We ran B3LYP-D4/C-PCM with no outer waters on [In(C$_4$H$_5$O$_6$)(H$_2$O)$_5$]²⁺ in aqueous solution (octahedral, singlet, ligand bound by 1 carboxyl O, protonated at alcohol O ×2 and carboxyl O; ligand, in any protonation state: L-tartrate) and found that its In–O(carboxyl) bond length is 2.138 Å, its shortest In–OH2 bond length is 2.195 Å and its greatest indium–oxygen bond length to an aqua ligand is 2.222 Å.